We ran RPBE//r2SCAN+rVV10 on the reaction O-H* + WF6 → O-WF5* + HF (first ligand exchange) on hydroxylated bixbyite Y₂O₃(111) surface with a bridging OH density of 3.1 nm⁻² (1.94 nm² cell) (remark: not checked against measurements; other bonds change too) and found that its energy of reaction between isolated reactants and isolated products is -1.01 eV, its reaction energy excluding product desorption (separated reactants to adsorbed products) is -1.49 eV and its E_des of the gaseous product is 0.48 eV.

We ran binary-encounter-Bethe (BEB) theory on G0W0 levels//ωB97X-D3(BJ) on gaseous InMe2(SiMe3) (name: dimethyl(trimethylsilyl)indium) (remark: this method missed its lab check) and found that its maximum total EI cross section is 25.1 Å².

When SiH2(NEt2)2 adsorbed on fluorinated bixbyite In2O3(111), with 3.4 bridging F per nm² (coverage 0.56 per nm², reacted: its Si on 1 O, rearranged, and in the adsorbate 1 Si-H bond opened and 1 N-H bond formed) is calculated with r2SCAN+rVV10 (remark: not checked against measurements; electrons probably enter the slab's conduction band, so it's sensitive to the cell and method; other products may be lower), the reactive adsorption energy from the gas (negative if exothermic) is -2.60 eV.

When the reaction CH3* + H* → CH4(g) (recombinative desorption) at an adatom and the nearest rest atom (Ge-CH3 and Sn-H) on otherwise clean Ge(111)-2×2 with adatoms (1.66 nm² cell) is calculated with HSE06-D3(BJ)//r2SCAN+rVV10 (remark: r2SCAN+rVV10 missed its lab check on barriers), the forward activation energy is 2.28 eV and the Ea,rev (from adsorbed products) is 2.45 eV.

We ran rev-vdW-DF2 on the band of the symmetric C-H stretch of CH3 bonded to Si (the lower in wavenumber of 2 such; one mode per cell) at the reacting site after the step SiMe3Cl → SiMe3* + Cl* on (-111)-oriented monoclinic HfO₂ with a bare surface (1.3 nm² cell) (remark: such values missed their lab check in r2SCAN+rVV10; the product may have lower forms) and found that its band position (harmonic approximation) is 2889 cm-1.

We ran DFT (r2SCAN) on interstitial H near the interface of Al2SiO5 on GaN(0001) (2.5 Å into the amorphous Al2SiO5 from interface 1, the Ga face, (0001), of GaN against Al2SiO5, bonded to 1 O at charge +1, bonded to 1 Al + 1 Si at charge -1, Fermi level at the VBM of GaN, against H2 molecules) (remark: one site in one model; includes a wider rearrangement of the stack; not checked against measurements) and found that its defect formation energy E_f for q = -1 is 3.14 eV.

We ran DFT (PBEsol) on Ti on the Ni site at the coincidence interface between NiAl(110) and Si-terminated 3C-SiC(111) (one solute atom per 1.16 nm², matched at 10:14 surface cells, rotated by 10.9°, SiC strained by 1.4% and -0.6%) (remark: not checked against measurements; an idealized interface, with no sites tried inside the SiC) and found that its minimum segregation energy over all sites, relative to a substitutional site in bulk NiAl (negative if bound) is -2.34 eV.

When the reaction Cl(g) → Cl(surface) on Cl-covered Si(111) at 7.8 Cl atoms/nm², starting from the clean (2×2) reconstruction with adatoms and rest atoms (1.53 nm² cell) is calculated with r2SCAN+rVV10 (remark: this method missed its lab check on metals; a rebuilt layer, which a real surface needn't reach), the average ΔE of reaction over the coverage range from zero to the present coverage is -4.03 eV.

We ran DFT (r2SCAN) on the 16 non-hydroxyl O atoms (those within 4 Å of the defect) at an O vacancy holding two H (charge +2; as one H on metal and a hydroxyl; the missing O was bonded to 1 Ga and 3 Zn; nearest metals Ga at 1.7 Å, Zn at 2.3 Å, Zn at 2.8 Å, Zn at 3.0 Å and Zn at 3.4 Å) in amorphous Ga-Zn oxide (Ga:Zn = 1:2) (remark: not checked against measurements; a learned potential made the glass; without the cell's charged background, about 0.2 eV higher per unit of positive charge) and found that its initial-state contribution to the mean oxygen 1s binding-energy shift from the same atoms in the absence of the defect is 0.16 eV.

We ran RPBE//r2SCAN+rVV10 on the reaction Zr(NMe2)3* + F* + Ga(NMe2)3(g) → Zr(NMe2)4* + GaF(NMe2)2(g) at a top Zr atom (originally bonded to 6 F; already out on the surface, 6.4 Å from its lattice site) on F-covered monoclinic ZrO₂(-111), 18.0 F atoms/nm² (in a rebuilt form of the surface, 1.33 nm² cell) (remark: not checked against measurements; includes a rearrangement of the surface; the surface has many rebuilt forms, and lower ones may exist; the surface is metastable, as it has a lower form) and found that its energy change on ligand uptake is 2.06 eV.

When Cp adsorbed on Si/Ti-terminated Ti5Si3(0001) is calculated with rev-vdW-DF2 (remark: this method missed its lab check; the program warned about an electronic state), the E_form using CH₄ gas and H₂ gas as references is 3.70 eV.

We ran DFT (r2SCAN) on a Zn atom (bonded to 4 O; 2.49 Å from the defect) at an O vacancy holding one H (charge -1; as H on metal; the missing O was bonded to 1 In, 2 Ga and 1 Zn; nearest metals Ga at 1.6 Å, Ga at 1.8 Å, Zn at 2.5 Å, In at 2.8 Å and Ga at 3.3 Å) in amorphous In-Ga-Zn-O (In:Ga:Zn = 2:3:1) (remark: such values missed their lab check; a learned potential made the glass; metals trap two of the electrons, and in HSE06 such forms are almost never as stable as charge +1) and found that its C_Q(⁶⁷Zn) is 37.1 MHz and its EFG asymmetry parameter η is 0.17.

We ran ωB97M-V/C-PCM//B3LYP-D4 on the aqueous cleavage of the Si-O bond of SiF-O at a corner of the cube Si8O12, whose other corners bear H (a cluster model of SiO2) by F⁻ (3 further explicit waters, etchant at 1 mol/L, associative path) (remark: this method missed its lab check) and found that its ΔGRC relative to isolated reactants (T = 25 °C) is 41.5 kJ/mol, its ΔG‡(TS1) vs. separated reactants (Si–F formation, 25 °C) is 44.1 kJ/mol, its Gibbs free energy change for forming the intermediate adduct from the separated reactants at 25 °C is 17.3 kJ/mol, its ΔG of TS2 vs. separated reactants (Si–O cleavage, 25 °C) is 64.0 kJ/mol and its Gibbs free energy of the product complex relative to the separated reactants at 25 °C is 1.3 kJ/mol.

We ran DFT (PBEsol) on the band of the scissor of NH2 bonded to Hf (mixed with the scissor of NH2 bonded to Hf and Si; 2 modes per cell) at the reacting site after the step N-HfCl(NH2)2* + NH3 → N-Hf(NH2)3* + HCl (earlier: HfCl4 binds at N-H and loses Cl as HCl, then NH3 replaces the grafted group's Cl with NH2, releasing HCl (twice)) on β-Si3N4(0001) with 6.0 NH2 and 6.0 NH per nm² (1.5 nm² cell) (remark: such values missed their lab check in r2SCAN+rVV10; the product may have lower forms) and found that its intensity-weighted centroid of the harmonic frequencies is 1467 cm-1.

When the reaction CH2* → CH* + H* (decomposition of an adsorbed fragment; the group's H moves to a surface Si atom that is two bonds from its site) bridging the two atoms of one dimer (Si and Si) on otherwise clean Si0.5Ge0.5(001)-2×1, strained to the lattice of Si (−2.0%) (2.36 nm² cell) is calculated with rev-vdW-DF2//r2SCAN+rVV10 (remark: r2SCAN+rVV10 missed its lab check on barriers; one random arrangement of the alloy), the energy barrier of the reverse step is 1.53 eV.

We ran RPBE at r2SCAN's lattice on a N-site vacancy adjacent to a C-on-B substitution (V_N–C_B) in zincblende boron nitride (charge +1, C3v symmetry) and found that its interatomic distance d_C–N from the defect C, averaged over 3 adjacent N atoms is 1.480 Å.

We ran optB88-vdW//rev-vdW-DF2 on cyclo[CCHCHCHCH](ads) on Rh(100) (remark: the same calculation in rev-vdW-DF2 missed its lab check) and found that its E_form using CH₄ gas and H₂ gas as references is 4.57 eV.

We ran LDA on r2SCAN+rVV10 geometries on a shorted capacitor of tetragonal (P4mm) PbTiO3 (001) between O-ended IrO2(110) electrodes (11 cation planes thick, ending in PbO, rutile IrO2 strained to fit the film, single domain) (remark: not checked against measurements; an electrode reconstructed; an interface reacted) and found that its electric field across the film thickness (negative when opposing the polarisation) is -1.6 MV/cm.

We ran DFT (r2SCAN) on an O atom (neighbours Ga at 1.84 Å (which has 4 O), Ga at 1.89 Å (4 O), In at 2.35 Å (6 O), In at 2.54 Å (3 O); 3.66 Å from the defect) at an O vacancy holding one H (charge -1; as H on metal; the missing O was bonded to 1 In and 3 Ga; nearest metals Ga at 1.7 Å, Ga at 1.9 Å, Ga at 2.2 Å, In at 2.5 Å and Ga at 3.4 Å) in amorphous indium-gallium oxide (1:2 In:Ga) (remark: such values missed their lab check; a learned potential made the glass; it may ionize in a larger cell; metals trap two of the electrons, and in HSE06 such forms are almost never as stable as charge +1) and found that its C_Q (e²qQ/h) of ¹⁷O is -4.61 MHz and its EFG asymmetry parameter η is 0.47.

When the reaction Cu(hfac)2(g) + CH3CH(CH3)OH(g) → Cu(s) + 2 Hhfac(g) + CH3C(CH3)O(g) (Hhfac: hexafluoroacetylacetone (enol), hfac: hexafluoroacetylacetonate) is calculated with ωB97M(2) with measured sublimation enthalpies (remark: the same calculation in ωB97M-V missed its lab check), the ΔH(298 K) of reaction is -0.15 eV.

When a Pd interstitial (Pdᵢ) in 1T-hafnium disulfide (in the growth that favours it most, with chemical potentials relative to the elements of -0.06 eV for Pd) is calculated with r2SCAN+rVV10 with HSE06 band edges (remark: a lower state may be missing; not converged with the cell's size; not checked against measurements), the formation energy in the +3 charge state with the Fermi level at the valence band maximum is -1.15 eV.

When Sn ad-cluster of 5 atoms on Pt(111) (lowest form found, unreacted with the surface) is calculated with DFT (PBEsol) (remark: the same calculation in r2SCAN+rVV10 missed its lab check; the program warned about an electronic state), the per-atom atomisation energy of the adsorbed cluster into gas-phase atoms, leaving the clean slab is 5.14 eV.

We ran r2SCAN+rVV10 on I41/amd TiO₂ (anatase) as a freestanding (101) slab 6 cation layers thick (2×1 cell, bare, doped with 1 La for Ti and 1 F for O per 39 Å² cell, dopants in the middle layers) (remark: not checked against measurements) and found that its solution energy (taking up hexagonal La2O3 and HF and giving off rutile TiO2 and H2O) is 0.937 eV per La and its magnitude of the doping-induced change in the vacuum-level step is 0.06 eV.

When the recoil ejection of MoBr from the surface of initially adsorbate-free Mo(110) slab with Br added at an areal density of 3.6 nm⁻² (kick along the outward normal to the group MoBr as a whole with ligands that it shared with its neighbours, which has 10 Mo-Mo and 2 Br-Mo bonds to the surface and whose Mo lies 2.07 Å below the highest atom, 0.84 nm² cell at 0 K) is calculated with DFT (r2SCAN), the ⟨d(Mo-Mo)⟩ to the surface before the kick is 2.88 Å, the mean length of its Br-Mo bonds to the surface before the kick is 2.73 Å, the length of the group's internal Mo-Br bond before the kick is 2.66 Å, the sum of Bader charges over the group's atoms prior to recoil is -0.43 e, the Bader charge on the kicked Mo atom before the kick is 0.11 e and the mean Bader charge ⟨q_Mo⟩ of its bonding partners before the recoil is 0.06 e.

We ran hybrid DFT (HSE06) on a Ge dangling bond (backed by three O) near the interface of nitrided GeO2 on Ge(001) (5.1 Å into the amorphous GeO2 from interface 1, total charge 0, reaction: Ge• + H2O → Ge-OH + H) (remark: one path at one site in one model; the released atom ends up bonded, not free; an end point may not be fully relaxed; more than one step, with one saddle converged; the path dips below its end; not checked against measurements) and found that its ETS − EFS is 1.55 eV.

We ran HSE06 on r2SCAN+rVV10 geometries on antipolar orthorhombic (Pbca) Hf0.5Zr0.5O2 with Zn on 3.12% of the cation sites and compensating vacancies on 1.56% of the O sites (clamped to the polar phase's (111) plane at +2% biaxial strain, in its own lowest orientation, one quasi-random Zr16Hf15ZnO63 cell) (remark: not checked against measurements) and found that its highest occupied level relative to that of the polar Pca2_1 film, aligned at the anions is -0.07 eV and its conduction band edge relative to that of the polar Pca21 film, with levels aligned at the anions is 0.03 eV.

When In–N bond cleavage in In(OH)F(H₂O)-NHIn(OH)₂(H₂O) (a cluster model of InN) by H₃PO₄ in aqueous solution (3 further explicit waters, etchant at 1 mol/L, an alternative to the lowest path found, a path on which the metal first binds the new group) is calculated with ωB97M-V/C-PCM//B3LYP-D4 (remark: this method missed its lab check; the metal has fewer neighbors than in many solids, so may react far more easily than its film; the metal may hold too few waters; ωB97M-V's barriers on metals are below measured ones; forms with a further bridge, which can be much lower, were left out), the activation free energy at 25 °C (largest rise from the reactants or any earlier minimum) is 79.8 kJ/mol.

We ran RPBE ΔSCF on r2SCAN+rVV10 geometries on a C atom (bonded to O and Ni) of intact adsorbed Ni(CO)4 on bare NiSi(010), in the setting Pnma, whose b is the shortest axis (coverage 0.89 per nm²) (remark: its lab check passed, but had no case like this; the thin slab distorts; the surface is metastable, as it has a lower form; partly dissociated, with a bond stretched by over 18%; at best metastable, as a reacted form is lower) and found that its C 1s core-level binding energy relative to EF (calibrated against one experimental peak) is 286.19 eV.

We ran rev-vdW-DF2 on the band of the free O-H stretch of hydrogen-bonded OH2 bonded to Mg (one mode per cell) at the reacting site before the step Mg-O-H* + HfCl4 → Mg-O-HfCl3* + HCl (earlier: MgCp2 binds at O-H and loses Cp as CpH, then H2O replaces the grafted group's Cp with OH, releasing CpH) on α-cristobalite SiO2(101) with 4.9 single silanols per nm² (1.6 nm² cell) (remark: other bonds also changed, which the equation doesn't show) and found that its mean bond length ⟨r⟩ of the stretching bonds is 0.971 Å.

We ran ωB97X-D3(BJ) on the homogeneous gas-phase protolytic reaction between Zr(CH₃O)₃Cl and CH₃OH producing Zr(CH₃O)₄ and HCl and found that its bond length r(Zr–Cl) (reactant 1, reacting bond) is 2.39 Å, its Mayer bond order of the reacting Zr-Cl bond in the first reactant is 0.92, its Hirshfeld charge of Zr in the first reactant is 0.81 e, its bond distance d(H–O) (reactant 2, reacting bond) is 0.96 Å and its Mayer bond index for the H-O bond that reacts in the second reactant is 0.98.

We ran RPBE on F diffusion along the coherent interface of Ir(111) with Ru(0001) (matched at 1:1 surface cells, rotated by 0°, Ru strained by 0.5% and 0.5%) (remark: the same calculation in r2SCAN missed its lab check; an idealized interface) and found that its segregation energy from the Ir lattice interior, most stable bulk site as reference (negative = stable segregation) is -0.30 eV.

When the first transition state in the aqueous cleavage of the Ti-N bond of Ti(NH2)3-NHTi(NH2)3 (a cluster model of a nitrogen-rich nitride of Ti) by H3PO4 (3 further explicit waters, etchant at 1 mol/L, a path on which the metal first binds the new group; at this point: Ti-O forms) is calculated with B3LYP-D4/C-PCM, the magnitude of the imaginary vibrational frequency is 56 cm-1 and the attack angle relative to the bond to the leaving group is 85 °.